Interstitial N in PbZrO3 [Pbam] was studied in r2SCAN with HSE06 band edges (remark: a lower state may be missing; such peaks were too low in GaN), where its peak emission energy E_em for electron capture at charge 0 (if radiative) equals 0.98 eV.
Within DD-PBE0 on HSE06 geometries, P on Ge's site next to interstitial O in zinc-blende SiGe [F-43m] (an ordered alloy, charge 0, spin 1/2, about Cs symmetry, nucleus: Si with 1 P at 2.31 Å and 3 Ge at 2.39 to 2.41 Å, 2.31 Å from the atom with the most spin) (remark: this charge is never the stable one; probably depends on the cell's size; sensitive to the k-mesh; the isotropic part lacks core polarization) is found to have an isotropic part of the ²⁹Si hyperfine tensor of -26.2 MHz and an A_dip(²⁹Si) (A∥ = A_iso + 2A_dip) of -3.11 MHz.
Within r2SCAN on HSE06 geometries, Mg on Zr's site next to a vacancy of O in monoclinic ZrO2 [P21/c] (charge +1, spin 1/2, on the O site with 3 Zr at a mean 2.09 Å, about C1 symmetry, nucleus: Zr with 7 O at 2.05 to 2.31 Å, 2.31 Å from the atom with the most spin) (remark: this charge is never the stable one; the isotropic part is numerically unsure by about 3 MHz; the isotropic part lacks core polarization; in a test radical the isotropic part was over 25% off the all-electron value) is found to have a ⁹¹Zr Fermi contact term A_iso of 8.34 MHz.
the fcc Rh(111) / ~10 Å melt-quenched Ti2ON / fcc Rh(111) junction (mean of 3 small samples, listed from the bottom up, close-packed rows parallel, the two leads aligned) was studied in r2SCAN meta-GGA (remark: this method missed its lab check; a learned potential made the glass), where its rigid work of separation at the weakest rigid cut equals 3.49 J m⁻² and its work of separation after relaxation at the weakest rigid cleavage plane equals 3.30 J m⁻².
Within r2SCAN on r2SCAN+rVV10 geometries, a surface Rh atom (bonded to 9 Rh, and to Cl of the adsorbate; level with the adsorbate-free surface's top heavy atom; one of 6 alike) beside reacted WOCl4 (split into Cl2OW (on Rh) and 2 × Cl (on Rh)) on adsorbate-free Rh(111) (areal coverage of 1.01 per square nanometer) (remark: other products may be lower) is found to have an atoms-in-molecules (AIM) charge on Rh in the ground state of 0.09 e, a QTAIM charge of Rh in the presence of the core hole, including the hole's charge of -0.04 e and a max–min spread in initial-state Rh 3d5/2 chemical shifts among like atoms of 0.12 eV.
A ruthenium interstitial defect (Ru_i) in rutile germanium dioxide [P4_2/mnm] was studied in DD-RSH-CAM (remark: a lower state may be missing; less sure for a partly filled d or f shell; the host's gap may be too wide; this method missed its lab check), where its transition level ε(2+/+) measured down from the CBM equals 0.21 eV.
Within r2SCAN+rVV10, GeH4 adsorbed on hydroxylated wurtzite ZnO(0001), with 5.6 bridging OH per nm² (coverage 0.92 per nm², intact) (remark: the slab has an unscreened polarization field) is found to have a net Bader charge of the adsorbate of -0.01 e and a change in vacuum level on adsorption of 0.07 eV.
Within HSE06 hybrid DFT, zirconium on the gallium site (Zr_Ga) in zinc blende gallium arsenide (charge 0, spin 1/2, about D2 symmetry, nucleus: As with 3 Ga at 2.44 to 2.45 Å and 1 Zr at 2.61 Å, 2.61 Å from the atom with the most spin, mean of 4 alike) is found to have a C_Q(⁷⁵As) of -109 MHz, an asymmetry parameter of the electric-field-gradient (EFG) tensor of 0.02, a spin-up minus spin-down electron count in the atom's Voronoi cell of 0.017 electrons, a PAW-sphere s spin population of the atom of -0.002 electrons, a p contribution to the site's PAW-sphere spin magnetisation of -0.014 electrons and a d-orbital spin population in the atom's PAW sphere of 0.005 electrons.
SiHCl2 adsorbed on Si-terminated tetragonal MoSi2(112) precovered with 5.6 I per nm² (1.24 nm² cell) was studied in rev-vdW-DF2 (remark: the surface itself rearranges; the layer rearranges into a higher form than its reference, and a lower one may exist; the search may have missed a lower arrangement of the layer), where its d_min(Si_ads-Si_surf) equals 2.37 Å, its intramolecular Cl–Si bond length of the adsorbed species equals 2.08 Å and its intramolecular Si–H bond length of the adsorbed species equals 1.49 Å.
Within r2SCAN+rVV10//rev-vdW-DF2, the I adatom on Cp-covered Ir(111) (1.9 Cp nm⁻²) (surface cell area 1.61 nm²) (remark: the same calculation in rev-vdW-DF2 missed its lab check on clean surfaces; the layer has a lower arrangement that the search missed; the clean surface's cell may differ in width) is found to have a change in adsorption energy relative to the clean surface (positive = weaker binding) of 0.18 eV.
Within rev-vdW-DF2//r2SCAN+rVV10, HfCp(NMe2)3 adsorbed on hydroxylated β-Ga2O3(010), with 5.8 terminal OH and 5.8 bridging OH per nm² (coverage 0.73 per nm², reacted: HfC11H25N3 (with H2 from the surface, on O)) (remark: not checked against measurements; other products may be lower) is found to have an energy change on reactive adsorption of the gas-phase molecule (negative if exothermic) of -2.21 eV.
Within RPBE on r2SCAN geometries, one impact of a neutral 5 eV H atom on clean MgO(100) (incident along the normal, aimed at a point 0.1 Å from the highest Mg atom, on a line that passes 0.10 Å from Mg at the top and 0.09 Å from O 2.1 Å below the top, slab at 0 K, at the moment of the greatest force on the projectile) (remark: not checked against measurements; one trajectory, not a mean) is found to have a potential energy referenced to the undisturbed surface and a distant projectile of 4.94 eV.
Within r2SCAN + T-matrix and Boltzmann transport, lead on the zinc site (Pb_Zn) in indium gallium zinc oxide [R3m] (ordered host, defect charge +2, defect density 1E20/cm³, carrier scattering of phonons omitted, direction-averaged) (remark: this method missed its lab check on dopants that give free carriers; the defect's scattering is probably a little low; the real, disordered material conducts heat much less well) is found to have a 300 K lattice thermal conductivity with phonon MFPs boundary-limited to 20 nm of 4.66 W/m·K, a 300 K lattice thermal conductivity with phonon MFPs boundary-limited to 100 nm of 7.21 W/m·K and a 300 K lattice thermal conductivity with phonon MFPs boundary-limited to 1000 nm of 11.1 W/m·K.
The recoil ejection of Hf from the surface of initially bare monoclinic HfO2(-111), then modified (O replaced by 2 F: 3.1 per nm²) (kick along the outward normal to the Hf atom, which has 4 Hf-O and 3 Hf-F bonds to the surface and lies 1.78 Å below the highest atom, 1.31 nm² cell at 0 K, one trajectory after a recoil of 23.71 eV, the departing fragment being the kicked atoms with any ligands that hung on them, less any that have broken away) was studied in r2SCAN molecular dynamics, where its magnetic moment within the departing fragment's atomic spheres at 120.14 fs equals 0.00 μ_B, its magnetic moment within the departing fragment's atomic spheres at 169.47 fs equals 0.00 μ_B, its magnetic moment within the departing fragment's atomic spheres at 212.8 fs equals 0.00 μ_B and its magnetic moment within the departing fragment's atomic spheres at 254.72 fs equals 0.00 μ_B.
Within r2SCAN+rVV10, the etch step (*N)SiF3 + HF(g) + HF(g) → *NH + HF(g) + SiF4(g) (HF breaking the last Si-N back bond, with a second HF as the proton's relay; once the site has reacted with 2 HF) on a-Si3N4 surface at coverages of 4.3 nm⁻² for NH2 and 4.3 nm⁻² for NH (surface Si with pre-reaction bonds to F of 1.57, 1.58 and 1.59 Å and to N of 1.68 Å, of which the 1.68 Å one breaks, lateral cell area 1.16 nm²) (remark: a proton is already shared or passed in the adsorbed state; one patch of a glass that a learned potential made; one site of one small amorphous model; the reference surface relaxed to a lower form; the surface is metastable, as it has a lower form) is found to have an E_coads(with ZPE) − E_coads(without ZPE) for both molecules before reaction of 0.16 eV.
An In atom (with a share of the trapped electrons; neighbours O at 2.16, 2.20, 2.21 and 2.22 Å; nearest metal In at 2.88 Å; 1.73 Å from the defect) at an O vacancy (charge 0; the missing O was bonded to 3 In; nearest metals In at 1.6 Å, In at 1.7 Å, In at 2.0 Å and In at 3.8 Å) in amorphous In-Zn oxide (In:Zn = 5:1) was studied in r2SCAN meta-GGA (remark: a learned potential made the glass), where its gain ΔN_s in sphere-integrated s-state occupation, referenced to the same atom in the defect-free system equals 0.07.